First-principles data

* zinc-blende GaP (space group F-43m), Mg on Ga's site next to Mg on Ga's site, charge -1, spin 1/2, about C2v symmetry, nucleus: P with 4 Ga at 2.36 to 2.37 Å, 7.71 Å from the atom with the most spin, mean of 2 alike: DD-PBE0 on HSE06 geometries (remark: probably depends on the cell's size; the isotropic part lacks core polarization) isotropic component of the phosphorus-31 hyperfine tensor 6.59 MHz, axial hyperfine parameter b of phosphorus-31 (with A∥ = a + 2b) 10.7 MHz
* zincblende indium phosphide, pair made of a P-on-In antisite defect and Si at the In position, charge +2, spin 1/2, about Cs symmetry, nucleus: P with 3 P at 2.24 to 2.25 Å, part of the defect, 2.8 Å from the atom with the most spin: r2SCAN on HSE06 geometries (remark: the isotropic part lacks core polarization) isotropic component of the phosphorus-31 hyperfine tensor 1608 MHz, axial hyperfine parameter b of phosphorus-31 (with A∥ = a + 2b) 64.0 MHz
* β-silicon carbide, pair made of P at the Si position and a missing Si atom, 3C polytype, charge 0, spin 3/2, about Cs symmetry, nucleus: P with 4 C at 1.75 to 1.84 Å, part of the defect, 4.91 Å from the atom with the most spin: r2SCAN on HSE06 geometries (remark: the isotropic part lacks core polarization) isotropic component of the phosphorus-31 hyperfine tensor -13.8 MHz, axial hyperfine parameter b of phosphorus-31 (with A∥ = a + 2b) -0.38 MHz
* HfSiO4 (space group I41/amd), P on Si's site next to P on Si's site, charge +1, spin 1/2, about C1 symmetry, nucleus: P with 4 O at 1.54 Å, part of the defect, 3.47 Å from the atom with the most spin: DD-PBE0 on HSE06 geometries (remark: this charge is never the stable one; the isotropic part lacks core polarization) isotropic component of the phosphorus-31 hyperfine tensor -1.14 MHz, axial hyperfine parameter b of phosphorus-31 (with A∥ = a + 2b) 0.73 MHz